Computed values

Within r2SCAN with HSE06 band edges, ZnO(10-10) contacted by Au (remark: this method failed its lab check) is found to have an n-type barrier height of 0.72 eV and a p-type barrier height of 1.78 eV. Experimentally, Au on ZnO has a Schottky barrier for electrons of 0.65 eV (300 K, vacuum cleaved, photoresponse). Pb(001) on a Pb-terminated PbTiO3(100) (tetragonal perovskite structure) substrate was studied in r2SCAN+rVV10 with HSE06 band edges, where its n-type barrier height equals 1.63 eV.